crystal & case & functional & remark & ¹¹⁹Sn isotropic hyperfine parameter [MHz] & ¹¹⁹Sn dipolar hyperfine coupling T (A∥ = a$_{iso}$ + 2T) [MHz] \\
\hline
tetragonal rutile SnO$_2$ & substitutional Ag on the Sn site, charge 0, spin 1/2, about C2h symmetry, nucleus: Sn with 6 O at 2.02 to 2.07 Å, 3.21 Å from the atom with the most spin, mean of 2 alike & DD-PBE0 on HSE06 geometries & the isotropic part lacks core polarization & 166 & -3.44 \\